{"formula": "TiSiC2(11-20) surface", "sg": "P3m1, No. 156", "case": "4.9 Å film", "xc": "HSE06", "CBM depth below vacuum [eV]": 3.41}
{"formula": "BaTe3", "sg": "P-421m", "case": "(100) surface, 7.9 Å film", "xc": "HSE06", "CBM depth below vacuum [eV]": 3.96}
{"formula": "sodium nitrite (NaNO2)", "sg": "Imm2, No. 44", "case": "(110) slab, 12.1 Å film", "xc": "r²SCAN", "CBM depth below vacuum [eV]": 3.20}
{"formula": "Pb3HgSeTe3(010) surface", "sg": "Amm2, No. 38", "case": "18.2 Å film", "xc": "PBEsol", "CBM depth below vacuum [eV]": 4.16}
{"formula": "Ba2ZrSnP2Cl2", "case": "free-standing 2D crystal", "xc": "PBE", "remark": "doubtful", "CBM depth below vacuum [eV]": 3.11}
{"formula": "wurtzite AlN", "sg": "P63mc", "case": "(10-10) surface, 13.5 Å film", "xc": "PW91", "CBM depth below vacuum [eV]": 2.93, "experiment": "AlN (P63mc): electron affinity = 1.9 eV"}
{"formula": "Ca2Cl3Br(11-20) surface", "sg": "P-6m2, No. 187", "case": "9.4 Å film", "xc": "revPBE+D3(BJ)", "CBM depth below vacuum [eV]": 1.77}
{"formula": "Si3GeSn2(100) surface", "sg": "Imm2, No. 44", "case": "4.2 Å film, hydrogen-capped", "xc": "HSE06", "CBM depth below vacuum [eV]": 3.19}
{"formula": "MgZn4Te5(11-20) surface", "sg": "R3m, No. 160", "case": "4.3 Å film", "xc": "r²SCAN", "CBM depth below vacuum [eV]": 3.13}
{"formula": "In2AlSb2As(100) surface", "sg": "Imm2, No. 44", "case": "4.4 Å film", "xc": "r2SCAN+D3(BJ)", "CBM depth below vacuum [eV]": 3.67}
{"formula": "β-trisilicon tetranitride(0001) surface", "sg": "P63/m, No. 176", "case": "7.3 Å film", "xc": "HSE06@PBE", "CBM depth below vacuum [eV]": 3.40, "experiment": "Si3N4 (amorphous): electron affinity = 2.1 eV"}
{"formula": "Ge4S2SeTe(010) surface", "sg": "Cm, No. 8", "case": "7.9 Å film", "xc": "PBEsol", "CBM depth below vacuum [eV]": 4.11}
{"formula": "β-InGaO3(001) surface", "case": "17.7 Å film", "xc": "r2SCANh", "CBM depth below vacuum [eV]": 5.44}
{"formula": "In4AlP3As2(11-20) surface", "sg": "R3m, No. 160", "case": "8.2 Å film", "xc": "PW91", "CBM depth below vacuum [eV]": 3.96}
{"formula": "ZrGeTe(100) surface", "sg": "P4/nmm, No. 129", "case": "11.6 Å film", "xc": "HSE06", "CBM depth below vacuum [eV]": 4.08}
{"formula": "hexagonal diamond (carbon)", "case": "(10-10) slab, 8.7 Å film, hydrogen-capped", "xc": "PBEsol", "CBM depth below vacuum [eV]": 0.85}